SnSi4O9 [C2, monoclinic] was studied in mBJ, where its computed direct gap Eg,dir equals 4.503 eV.
PbSr3Se4 [P4/mmm, tetragonal] was studied in TPSS, where its computed direct gap Eg,dir equals 1.403 eV.
CdBeSi2As4 [I-4, tetragonal] was studied in WC, where its computed direct gap Eg,dir equals 1.183 eV.
Al4P3As [P-4m2, tetragonal] (+1.6% uniaxial strain along [100]) was studied in MN12-SX, where its computed direct gap Eg,dir equals 2.165 eV.
Li2KSeCl [I4mm, tetragonal] was studied in DFT (LDA), where its computed direct gap Eg,dir equals 2.785 eV.
Al3InN4 [P3m1, trigonal] was studied in DFT-r2SCAN, where its computed direct gap Eg,dir equals 1.832 eV.
Within B1WC, Ga3NP2 [Imm2, orthorhombic] (+1.6% biaxial strain in the (001) plane, other dimensions held) is found to have a computed direct gap Eg,dir of 1.122 eV.
AuLaO2 [R-3m, rhombohedral] (+0.5% biaxial strain in the (0001) plane) was studied in DFT-r2SCAN, where its computed direct gap Eg,dir equals 2.897 eV.